DFT results

r2SCAN meta-GGA predicts that monoclinic MgCd$_2$Zn$_2$O$_5$ in #5 has an onset energy of strong light absorption (abs. coeff. 10/μm) of 2.855 eV, a reflectance at 589 nm of 12.11 %, a real part of the complex refractive index at 589 nm of 1.982, a k (589 nm) of 0.356, a real part of the complex refractive index at 193 nm of 1.818 and a k (193 nm) of 0.514.

DFT-LDA gives trigonal CaSn$_2$S$_3$ in #164 (P = 1.5 GPa) an onset energy of strong light absorption (abs. coeff. 10/μm) of 1.800 eV, a reflectance at 589 nm of 42.02 %, a real part of the complex refractive index at 589 nm of 4.529, a k (589 nm) of 0.821, a real part of the complex refractive index at 193 nm of 1.040 and a k (193 nm) of 1.892.

r2SCAN meta-GGA predicts that monoclinic Ba$_2$BiSbO$_6$ in #8 has an onset energy of strong light absorption (abs. coeff. 10/μm) of 2.064 eV, a reflectance at 589 nm of 20.12 %, a real part of the complex refractive index at 589 nm of 2.502, a real part of the complex refractive index at 193 nm of 2.199 and a k (193 nm) of 0.793.

rev-vdW-DF2 predicts that orthorhombic Pb$_3$CdSe$_4$ in #38 (P = 2 GPa) has an onset energy of strong light absorption (abs. coeff. 10/μm) of 1.372 eV, a reflectance at 589 nm of 51.42 %, a real part of the complex refractive index at 589 nm of 4.882, a real part of the complex refractive index at 193 nm of 1.010 and a k (193 nm) of 1.778.

HSEsol gives tetragonal ordered Cd$_{0.5}$Zn$_{0.5}$Te in #115 ([110] axis strained uniaxially by +2%) an onset energy of strong light absorption (abs. coeff. 10/μm) of 2.771 eV, a reflectance at 589 nm of 25.63 %, a real part of the complex refractive index at 589 nm of 3.042, a k (589 nm) of 0.161, a real part of the complex refractive index at 193 nm of 1.931 and a k (193 nm) of 2.340.

In experiments on Sb2S3 (amorphous), the refractive index is 3.148 (at 633 nm, ellipsometry). r2SCAN+D4 predicts that monoclinic Sb$_2$S$_3$ in #11 has an onset energy of strong light absorption (abs. coeff. 10/μm) of 1.603 eV, a reflectance at 589 nm of 47.07 %, a real part of the complex refractive index at 589 nm of 4.545, a k (589 nm) of 1.898, a real part of the complex refractive index at 193 nm of 1.285 and a k (193 nm) of 1.943.

MN12-SX gives antiperovskite Sr$_3$GeO in #62 (P = 4 GPa) (remark: doubtful: the k-mesh, or the interpolation on it, may be too coarse) an onset energy of strong light absorption (abs. coeff. 10/μm) of 1.052 eV, a reflectance at 589 nm of 33.87 %, a real part of the complex refractive index at 589 nm of 3.461 and a k (589 nm) of 1.016.

mBJ predicts that monoclinic Rb$_2$PbCd$_2$Se$_4$ in #12 has an onset energy of strong light absorption (abs. coeff. 10/μm) of 3.257 eV, a reflectance at 589 nm of 18.73 %, a real part of the complex refractive index at 589 nm of 2.526, a k (589 nm) of 0.000, a real part of the complex refractive index at 193 nm of 1.926 and a k (193 nm) of 1.421.

mBJ gives orthorhombic ordered Cd$_{0.25}$Mg$_{0.75}$Te in #25 an onset energy of strong light absorption (abs. coeff. 10/μm) of 3.471 eV, a reflectance at 589 nm of 17.69 %, a real part of the complex refractive index at 589 nm of 2.452, a k (589 nm) of 0.000, a real part of the complex refractive index at 193 nm of 2.155 and a k (193 nm) of 2.227.

AK13 gives tetragonal BaCu$_2$GeS$_4$ in #121 an onset energy of strong light absorption (abs. coeff. 10/μm) of 2.353 eV, a reflectance at 589 nm of 23.21 %, a real part of the complex refractive index at 589 nm of 2.859, a k (589 nm) of 0.030, a real part of the complex refractive index at 193 nm of 2.743 and a k (193 nm) of 1.078.

r2SCAN meta-GGA gives monoclinic NaCd$_2$InS$_4$ in #8 (constrained to the AgCd$_2$InS$_4$ lattice) an onset energy of strong light absorption (abs. coeff. 10/μm) of 3.307 eV, a reflectance at 589 nm of 17.66 %, a real part of the complex refractive index at 589 nm of 2.431, a k (589 nm) of 0.196, a real part of the complex refractive index at 193 nm of 2.315 and a k (193 nm) of 1.368.

rev-vdW-DF2 gives orthorhombic Ni$_2$Se$_3$ in #63 (constrained to the Pd$_2$Se$_3$ lattice) an onset energy of strong light absorption (abs. coeff. 10/μm) of 0.763 eV, a reflectance at 589 nm of 47.77 %, a real part of the complex refractive index at 589 nm of 3.163, a k (589 nm) of 2.625, a real part of the complex refractive index at 193 nm of 1.546 and a k (193 nm) of 1.159.

DFT (PBEsol) predicts that NbSc2NaO6 in R3, rhombohedral has an onset energy of strong light absorption (abs. coeff. 10/μm) of 3.895 eV, a reflectance at 589 nm of 15.81 %, a real part of the complex refractive index at 589 nm of 2.320, a k (589 nm) of 0.000, a real part of the complex refractive index at 193 nm of 2.102 and a k (193 nm) of 1.271.

DD-r2SCANH predicts that orthorhombic AgH$_2$OCl in #51 (under biaxial strain of +1% in the (001) plane) has an onset energy of strong light absorption (abs. coeff. 10/μm) of 6.417 eV, a reflectance at 589 nm of 6.684 %, a real part of the complex refractive index at 589 nm of 1.697, a k (589 nm) of 0.000, a real part of the complex refractive index at 193 nm of 2.098 and a k (193 nm) of 0.152.

rev-vdW-DF2 gives orthorhombic AgC$_4$P$_3$ in #46 an onset energy of strong light absorption (abs. coeff. 10/μm) of 0.624 eV, a reflectance at 589 nm of 31.42 %, a real part of the complex refractive index at 589 nm of 2.537, a k (589 nm) of 1.512, a real part of the complex refractive index at 193 nm of 1.419 and a k (193 nm) of 0.878.

HSE06 hybrid DFT gives MgBi2O6 in P42/mnm (+1% biaxial strain in the (001) plane) an onset energy of strong light absorption (abs. coeff. 10/μm) of 2.923 eV, a reflectance at 589 nm of 17.26 %, a real part of the complex refractive index at 589 nm of 2.401, a k (589 nm) of 0.202, a real part of the complex refractive index at 193 nm of 1.866 and a k (193 nm) of 0.830.

HSE06 hybrid DFT predicts that monoclinic BaAs$_3$ in #14 has an onset energy of strong light absorption (abs. coeff. 10/μm) of 1.988 eV, a reflectance at 589 nm of 39.44 %, a real part of the complex refractive index at 589 nm of 4.232, a k (589 nm) of 0.760, a real part of the complex refractive index at 193 nm of 1.677 and a k (193 nm) of 2.425.

r2SCAN meta-GGA predicts that orthorhombic Ga$_4$AlP$_2$As$_3$ in #44 (+2.4% biaxial (010) strain at constant perpendicular cell length) has an onset energy of strong light absorption (abs. coeff. 10/μm) of 2.278 eV, a reflectance at 589 nm of 34.76 %, a real part of the complex refractive index at 589 nm of 3.844, a real part of the complex refractive index at 193 nm of 1.340 and a k (193 nm) of 2.696.

revTPSS predicts that tetragonal Ba$_2$HfGeO$_6$ in #123 has an onset energy of strong light absorption (abs. coeff. 10/μm) of 4.369 eV, a reflectance at 589 nm of 14.90 %, a real part of the complex refractive index at 589 nm of 2.257, a k (589 nm) of 0.000, a real part of the complex refractive index at 193 nm of 2.339 and a k (193 nm) of 1.273.

r2SCAN meta-GGA gives Ca2TiGeO6 in I4/m an onset energy of strong light absorption (abs. coeff. 10/μm) of 3.933 eV, a reflectance at 589 nm of 15.03 %, a real part of the complex refractive index at 589 nm of 2.266, a k (589 nm) of 0.000, a real part of the complex refractive index at 193 nm of 2.131 and a k (193 nm) of 0.653.

r2SCANh predicts that tetragonal Pb$_2$Zn$_2$SeTe$_3$ in #115 (P = 1.5 GPa) has an onset energy of strong light absorption (abs. coeff. 10/μm) of 1.873 eV, a reflectance at 589 nm of 32.30 %, a real part of the complex refractive index at 589 nm of 3.537, a k (589 nm) of 0.561, a real part of the complex refractive index at 193 nm of 1.471 and a k (193 nm) of 2.119.

LAK predicts that LaIn2BiSe4 in P2/m (+2.4% biaxial strain in the (010) plane) has an onset energy of strong light absorption (abs. coeff. 10/μm) of 2.046 eV, a reflectance at 589 nm of 38.17 %, a real part of the complex refractive index at 193 nm of 0.702 and a k (193 nm) of 1.570.

TASK gives orthorhombic GaIn$_2$N$_3$ in #44 an onset energy of strong light absorption (abs. coeff. 10/μm) of 2.603 eV, a reflectance at 589 nm of 18.24 %, a real part of the complex refractive index at 589 nm of 2.430, a k (589 nm) of 0.352, a real part of the complex refractive index at 193 nm of 2.347 and a k (193 nm) of 0.924.

r2SCAN meta-GGA gives CaBeZn2S4 in I-42m an onset energy of strong light absorption (abs. coeff. 10/μm) of 3.935 eV, a reflectance at 589 nm of 17.28 %, a real part of the complex refractive index at 589 nm of 2.423, a k (589 nm) of 0.000, a real part of the complex refractive index at 193 nm of 2.265 and a k (193 nm) of 1.852.

r2SCAN meta-GGA predicts that orthorhombic SrCa$_2$MoN$_4$ in #31 has an onset energy of strong light absorption (abs. coeff. 10/μm) of 3.384 eV, a reflectance at 589 nm of 19.05 %, a real part of the complex refractive index at 589 nm of 2.549, a k (589 nm) of 0.000, a real part of the complex refractive index at 193 nm of 2.294 and a k (193 nm) of 1.713.

Experimentally, AgGaS2 (chalcopyrite, I-42d) has a refractive index of 2.4 (mid-infrared). HSE06 hybrid DFT predicts that rhombohedral AgGaS$_2$ in #160 has an onset energy of strong light absorption (abs. coeff. 10/μm) of 3.276 eV, a reflectance at 589 nm of 23.88 %, a real part of the complex refractive index at 589 nm of 2.911, a k (589 nm) of 0.048, a real part of the complex refractive index at 193 nm of 2.183 and a k (193 nm) of 1.728.

r2SCAN meta-GGA gives Y2Ga4ScAlN8 in Amm2 (-2% uniaxial strain along [001]) an onset energy of strong light absorption (abs. coeff. 10/μm) of 3.512 eV, a reflectance at 589 nm of 20.48 %, a real part of the complex refractive index at 589 nm of 2.653, a k (589 nm) of 0.001, a real part of the complex refractive index at 193 nm of 2.318 and a k (193 nm) of 1.774.

r2SCAN meta-GGA gives ScAl6GaN8 in P3m1 (+1.2% uniaxial strain along [0001]) an onset energy of strong light absorption (abs. coeff. 10/μm) of 4.315 eV, a reflectance at 589 nm of 14.54 %, a real part of the complex refractive index at 589 nm of 2.232, a k (589 nm) of 0.000, a real part of the complex refractive index at 193 nm of 2.708 and a k (193 nm) of 0.749.

HSE06 hybrid DFT gives orthorhombic PbBF$_5$ in #31 (constrained to the BaBF$_5$ lattice) an onset energy of strong light absorption (abs. coeff. 10/μm) of 7.098 eV, a reflectance at 589 nm of 4.806 %, a real part of the complex refractive index at 589 nm of 1.562, a k (589 nm) of 0.000, a real part of the complex refractive index at 193 nm of 1.871 and a k (193 nm) of 0.000.

TASK gives Na2Li2TiS2O2 in C2/m an onset energy of strong light absorption (abs. coeff. 10/μm) of 2.372 eV, a reflectance at 589 nm of 17.10 %, a real part of the complex refractive index at 589 nm of 2.381, a k (589 nm) of 0.239, a real part of the complex refractive index at 193 nm of 1.530 and a k (193 nm) of 0.985.

HSE12 predicts that monoclinic Cu$_2$CdSiO$_2$Te$_2$ in #5 has an onset energy of strong light absorption (abs. coeff. 10/μm) of 3.060 eV, a reflectance at 589 nm of 24.38 %, a real part of the complex refractive index at 589 nm of 2.948, a k (589 nm) of 0.084, a real part of the complex refractive index at 193 nm of 2.142 and a k (193 nm) of 1.838.

LAK gives Ga2 S1 Se1 Te1 in Cc (strained +4.5% in shear between [010] and [001]) an onset energy of strong light absorption (abs. coeff. 10/μm) of 2.868 eV, a reflectance at 589 nm of 22.10 %, a real part of the complex refractive index at 589 nm of 2.775, a k (589 nm) of 0.000, a real part of the complex refractive index at 193 nm of 2.006 and a k (193 nm) of 1.809.